Cu2Sb-type manganese aluminum germanide, at 10 gigapascals by HSE06 (remark: doubtful; without LO-TO splitting) -> top zone-centre optical mode 376 cm^-1